First-principles data

formula	symmetry	system	method	remark	surface energy [J/m2]
ordered Cd0.75Hg0.25O	Pmn21	(010) surface, 12.7 Å film	r2SCAN+D3(BJ)-ATM	-	0.86
Al1 As2 Ga2 P1	Imm2	(010) surface, 17.8 Å film	PET-OMat-S (machine-learned potential)	-	0.56
Al1 Co2 Si2	P-3m1	(10-10) surface, 6.7 Å film	PBEsol	-	2.54
Sc4Ag2InAl	R-3m	(10-10) surface, 5.6 Å film	r2SCAN+D3(BJ)-ATM	doubtful: it includes the strain energy of another functional's geometry	1.49
Pt3 Sn4	C2/m	(001) surface, 10.8 Å film	PET-OMat-S (machine-learned potential)	-	0.70
Ti2Ni	I4/mcm	(101) surface, 13.2 Å film	MEAM (force field)	-	2.67
Bi1 O2	C2/c	(110) surface, 5.9 Å film	PBEsol	-	0.97
La1 N1 Rh2 Si2	I4/mmm	(100) surface, 8.0 Å film	WC	doubtful: it includes the strain energy of another functional's geometry	1.99
orthorhombic LaYO3	Pnma	(001) surface, 5.8 Å film	r2SCAN+D3(BJ)-ATM	-	1.38
NbCo2Ga	Fm-3m	(110) surface, 6.2 Å film	HSE06	doubtful: it includes the strain energy of another functional's geometry	2.55
Cu4MnTe4	I-42m	(001) surface, 17.7 Å film	PBEsol	-	0.58
C3 La2 Mo1 W1	Cm	(010) surface, 6.8 Å film	r2SCAN	-	1.67